Calculated properties

When SrMgAgSn2 (space group I-4m2) is calculated with HSE06, the heat of formation is -0.45 eV atom⁻¹.